According to PBEsol ΔSCF on r2SCAN+rVV10 geometries, a Cl atom (in Cl5W; bonded to W, and to Hf of the surface) of reacted WCl6 (split into Cl5W (on Hf and O) and Cl (on Hf)) on non-crystalline HfO<sub>2</sub> carrying 6.7 OH per nm² of surface (adsorption density 0.84 nm⁻²) (remark: its lab check passed, but had no case like this; one small patch, and a learned potential made the glass; other products may be lower) has a BE(Cl 2p3/2) relative to E<sub>vac</sub> of the surface prior to adsorption (single-line experimental calibration) of 203.80 eV.
According to PBEsol ΔSCF on r2SCAN+rVV10 geometries, a Cl atom (in Cl5Ga2; bonded to Ga; accepting an H bond from O; Cl-Ga 2.20 Å; one of 2 alike) of the adsorbed product of the step O-H* + Ga2Cl6 → O-Ga2Cl5* + HCl on hydroxylated α-Al<sub>2</sub>O<sub>3</sub>(0001) surface with 15.3 bridging OH groups per nm² (adsorption density 0.73 nm⁻²) (remark: its lab check passed, but had no case like this; the product may have lower forms) has a BE(Cl 2p3/2) relative to E<sub>vac</sub> of the surface prior to adsorption (single-line experimental calibration) of 202.39 eV.